Simulation summary

Within r2SCAN meta-GGA, Ir3Te4Se2 (C2/m, no. 12) is found to have a mean Bader basin volume (Ir) of 19.7 Å³, a mean Bader basin volume (Te) of 25.6 Å³ and a mean Bader basin volume (Se) of 21.7 Å³. KNa4SnSb3 (P21/c) was studied in r2SCAN+rVV10, where its mean Bader basin volume (K) equals 22.6 Å³, its mean Bader basin volume (Na) equals 11.5 Å³, its mean Bader basin volume (Sn) equals 29.4 Å³ and its mean Bader basin volume (Sb) equals 59.1 Å³. TiCo4Al5 (P4/mmm, no. 123) was studied in r2SCAN meta-GGA, where its mean Bader basin volume (Ti) equals 13.0 Å³, its mean Bader basin volume (Co) equals 18.4 Å³ and its mean Bader basin volume (Al) equals 7.3 Å³. Ag4Zn3 (P6/mmm) was studied in r2SCAN meta-GGA, where its mean Bader basin volume (Ag) equals 18.1 Å³ and its mean Bader basin volume (Zn) equals 13.4 Å³. Ni3CoTe8 (C2/m, no. 12) was studied in r2SCAN+rVV10, where its mean Bader basin volume (Ni) equals 12.6 Å³, its mean Bader basin volume (Co) equals 12.1 Å³ and its mean Bader basin volume (Te) equals 27.8 Å³. Within r2SCAN meta-GGA, SbO2F (Cc) is found to have a mean Bader basin volume (Sb) of 8.9 Å³, a mean Bader basin volume (O) of 14.2 Å³ and a mean Bader basin volume (F) of 12.7 Å³. KNa2ScI6 (R3, no. 146) was studied in r2SCAN+rVV10, where its mean Bader basin volume (K) equals 22.3 Å³, its mean Bader basin volume (Na) equals 10.2 Å³, its mean Bader basin volume (Sc) equals 11.5 Å³ and its mean Bader basin volume (I) equals 54.5 Å³. Within r2SCAN meta-GGA, ordered Ba0.25Sr0.75Au (Im-3m, no. 229) is found to have a mean Bader basin volume (Ba) of 25.8 Å³, a mean Bader basin volume (Sr) of 19.9 Å³ and a mean Bader basin volume (Au) of 35.9 Å³.